First-principles data

Task: estimate the HSE06 result for La$_{4}$Bi$_{2}$O$_{9}$ [P1, No. 1].
Answer: formation energy from the elements -2.68 eV atom⁻¹

Task: estimate the r²SCAN result for Ba$_{16}$YAg$_{8}$Sc$_{7}$O$_{32}$ [I4/mmm, No. 139].
Answer: formation energy from the elements -2.71 eV atom⁻¹

Q: What does r2SCAN+rVV10 give for Y$_{2}$OBr$_{2}$ [C2/m, No. 12]?
A: The formation energy from the elements is -2.51 eV atom⁻¹.

Q: What does r2SCANh give for alpha-MnMoO$_{4}$?
A: The formation energy from the elements is -2.16 eV atom⁻¹.
In the lab, MnMoO4 (C2/m) shows a formation enthalpy of -284.8 kcal/mol, or -2.058 eV/atom (298 K, solution calorimetry).

Q: What does r2SCAN+U give for Ba$_{16}$PrSc$_{7}$Mo$_{8}$O$_{48}$ [Fmmm, No. 69]?
A: The formation energy from the elements is -3.09 eV atom⁻¹.

Q: What does r²SCAN give for MnSn$_{2}$ [I4/mcm, No. 140]?
A: The formation energy from the elements is 0.01 eV atom⁻¹.
When it is measured, the formation enthalpy is -27.4 kJ/mol (tetragonal, 298 K).

Task: estimate the r²SCAN result for α-Mn-type Ti$_{5}$Re$_{24}$.
Answer: formation energy from the elements -0.26 eV atom⁻¹

Q: What does r²SCAN give for MgAs$_{2}$ [I4$_{1}$22, No. 98]?
A: The formation energy from the elements is -0.42 eV atom⁻¹.

Q: What does r2SCAN+rVV10 give for NdTa$_{2}$O$_{6}$F [Imma, No. 74]?
A: The formation energy from the elements is -3.43 eV atom⁻¹.

Q: What does r²SCAN give for LaMnGe$_{2}$ [Cmcm, No. 63]?
A: The formation energy from the elements is -0.68 eV atom⁻¹.

Q: What does r²SCAN give for Nb$_{8}$Fe [Fmmm, No. 69]?
A: The formation energy from the elements is 0.05 eV atom⁻¹.

Q: What does r2SCAN+rVV10 give for CuSb [Pmma, No. 51]?
A: The formation energy from the elements is 0.08 eV atom⁻¹.

Task: estimate the r2SCAN+rVV10 result for AgBiBr$_{4}$ [P2/m, No. 10].
Answer: formation energy from the elements -0.67 eV atom⁻¹

Q: What does r2SCAN+rVV10 give for K$_{3}$Na$_{2}$AuP$_{2}$ [P6$_{3}$/mmc, No. 194]?
A: The formation energy from the elements is -0.50 eV atom⁻¹.

Q: What does rev-vdW-DF2 give for BiScTe$_{3}$ [R3m, No. 160]?
A: The formation energy from the elements is -0.71 eV atom⁻¹.

Q: What does HSE06 give for Ba$_{6}$YCr(BO$_{3}$)$_{6}$ [R-3, No. 148]?
A: The formation energy from the elements is -2.92 eV atom⁻¹.

Q: What does r²SCAN give for Ag3CuS2 [I41/a]?
A: The formation energy from the elements is -0.15 eV atom⁻¹.

Q: What does PBEsol give for Zr$_{2}$TaC$_{2}$ [C2/c, No. 15]?
A: The formation energy from the elements is -0.77 eV atom⁻¹.

Q: What does r²SCAN give for CaCuSeF [P4/nmm, No. 129]?
A: The formation energy from the elements is -2.22 eV atom⁻¹.

Task: estimate the r²SCAN result for PdCu2Zn5 [I4/mmm].
Answer: formation energy from the elements -0.20 eV atom⁻¹

Q: What does r2SCAN+rVV10 give for SrSbF$_{5}$ [Pbcm, No. 57]?
A: The formation energy from the elements is -3.31 eV atom⁻¹.

Q: What does r²SCAN give for Ba6IrPd2 [Pnnm]?
A: The formation energy from the elements is -0.37 eV atom⁻¹.

Task: estimate the r2SCAN+rVV10 result for RuTa$_{3}$S$_{6}$ [P6$_{3}$22, No. 182] (NSP calculation).
Answer: formation energy from the elements -1.17 eV atom⁻¹

Task: estimate the r2SCAN+rVV10 result for TiGe$_{2}$O$_{6}$ [C2/c, No. 15].
Answer: formation energy from the elements -2.31 eV atom⁻¹

Q: What does r²SCAN give for Ba3Er2O5I2 [I4/mmm]?
A: The formation energy from the elements is -3.14 eV atom⁻¹.

Q: What does r2SCAN+U give for Li$_{2}$Mn$_{2}$(PO$_{4}$)$_{3}$ [P-1, No. 2]?
A: The formation energy from the elements is -2.36 eV atom⁻¹.

Task: estimate the r2SCAN+rVV10 result for AgFeMo$_{2}$O$_{8}$ [C2/m, No. 12].
Answer: formation energy from the elements -1.77 eV atom⁻¹

Q: What does r²SCAN give for YSc2S4 [Cmcm]?
A: The formation energy from the elements is -2.27 eV atom⁻¹.

Task: estimate the r²SCAN result for EuAg4Ga [P-6m2].
Answer: formation energy from the elements -0.21 eV atom⁻¹

Task: estimate the r2SCAN+rVV10 result for AgCd$_{2}$InS$_{4}$ [I-42m, No. 121].
Answer: formation energy from the elements -0.67 eV atom⁻¹

Task: estimate the r2SCAN+rVV10 result for Co$_{3}$Pd$_{5}$ [Cmmm, No. 65].
Answer: formation energy from the elements 0.03 eV atom⁻¹

Q: What does r²SCAN give for Hf$_{4}$MnN$_{2}$ [Cmcm, No. 63]?
A: The formation energy from the elements is -1.14 eV atom⁻¹.